DFT results

With rev-vdW-DF2, we obtain for Ru(cyclo[CCHCHCHCH]) adsorbed on Al-terminated RuAl(100) (remark: this method missed its lab check) a formation energy (against Ru(s), CH4(g) and H2(g)) of 5.98 eV.
Calculations on an In atom (bonded to 3 C, and to 3 Cu of the surface) of intact adsorbed InMe3 on bare Cu(111) (coverage 1.14 per nm²) with r2SCAN ΔSCF on r2SCAN+rVV10 geometries (remark: its lab check passed, but had no case like this; its calibration, in a metal, may not carry over; at best metastable, as a reacted form is lower) yield a core-level In 3d5/2 binding energy (from the Fermi level, calibrated to one measured line) of 443.03 eV.
With r2SCAN+rVV10, we obtain for HfO2 in the polar orthorhombic Pca2_1 phase ((111) film at +1% biaxial strain, uniform polarization reversal with oxygen crossing the cation planes, through Pbcm) (remark: not checked against measurements) a switching barrier of 177.9 meV per formula unit, a spontaneous polarization (half the charge switched along c) of 69.5 μC/cm² and a spontaneous polarization (normal to the film) of 40.1 μC/cm².
With r2SCAN-D4//ωB97X-D3(BJ), we obtain for e + PFBr2 → Br + PFBr+ + 2e (dissociative ionization, gas phase) (remark: not checked against measurements) a thermochemical threshold energy at 0 K of 11.50 eV.
With ωB97M-V//ωB97X-D3(BJ), we obtain for the gas-phase bond fission of W(O)H2 yielding WH2 + O (remark: not checked against measurements) a bond dissociation energy at 0 K of 7.54 eV.
With harmonic transition-state theory on r2SCAN+rVV10//rev-vdW-DF2, we obtain for the elementary step Ir(CH2CHCH2)3* + * → Ir(CH2CHCH2)2(CH2CHCH)* + H* on Ir(211) (remark: the same calculation in rev-vdW-DF2 missed its lab check on barriers) a log10 of the forward rate constant in s⁻¹ (200 °C) of 12.3, a log10 of the forward rate constant in s⁻¹ (300 °C) of 12.5, a log10 of the forward rate constant in s⁻¹ (400 °C) of 12.6, a log10 of the backward rate constant in s⁻¹ (300 °C, per site at unit coverages) of 4.2 and a log10 of the reaction probability per collision from the gas (300 °C) of 0.0.
With binary-encounter-Bethe (BEB) theory on Hartree-Fock orbitals with an ωB97M-V threshold, we obtain for gaseous Te(vinyl) (name: vinyltellurium) (remark: not checked against measurements) an electron-impact ionization rate coefficient (Maxwellian electrons, kT = 2 eV) of 7.6e-16 m³/s, an electron-impact ionization rate coefficient (Maxwellian electrons, kT = 3 eV) of 4.5e-15 m³/s, an electron-impact ionization rate coefficient (Maxwellian electrons, kT = 5 eV) of 2.2e-14 m³/s and an electron-impact ionization rate coefficient (Maxwellian electrons, kT = 10 eV) of 9e-14 m³/s.
With rev-vdW-DF2, we obtain for B adsorbed on Ru(0001) (1.7 B atoms/nm², most stable site) (remark: this method missed its lab check on pure metals) an adsorption energy (B taken from gaseous BH3 minus 3/2 H2, negative if exothermic) of -1.11 eV.
With transition-state theory on rev-vdW-DF2//r2SCAN+rVV10, we obtain for the reaction [C2H5O]* + MoOCl4 → Cl* + [C2H5O]MoOCl3 at a full inhibitor layer of ethanol (bound by EtOH → C2H5O* + ½ H2; 6.7 per nm²) on clean W(110) surface (1.48 nm² cell, gas at 10 Pa) (remark: not checked against measurements; a lower path may exist; each molecule is taken to wait as the bound ion; with estimated vibrations) a log10 of the reaction probability per collision (400 °C) of 0.0.
Calculations on an O vacancy in amorphous In-Zn oxide (In:Zn = 5:1) (174-atom sample no. 3) with HISS (remark: a learned potential made the glass; not checked against measurements; corrected for the glass's own relaxation) yield a transition level below conduction band (+2/0, between each charge's most stable site) of -0.32 eV.
With harmonic transition-state theory on RPBE//rev-vdW-DF2, we obtain for the reaction SiClF* → SiCl* + F* on Si-terminated tetragonal MoSi2(112) (remark: the surface itself rearranges; the saddle has no imaginary mode on a rigid slab) a log10 of the backward rate constant in s⁻¹ (300 °C, per site at unit coverages) of 2.6.
Calculations on Au on Si's site next to interstitial F in diamond cubic Si in Fd-3m (net spin 2 μB at charge 0 and 1 μB at charge -1) with r2SCAN (remark: it has rearranged away from the named sites; the spin is unsure; a lower electronic state was found; one vibration describes it poorly; such values missed their lab check) yield a Huang Rhys factor (charge 0, from the geometry of charge -1) of 20, an effective phonon energy (charge 0, along the 0/-1 configuration coordinate) of 10 meV, a Huang Rhys factor (charge -1, from the geometry of charge 0) of 15, an effective phonon energy (charge -1, along the 0/-1 configuration coordinate) of 9 meV and an emission width at 0 K (hole capture at charge -1) of 0.06 eV.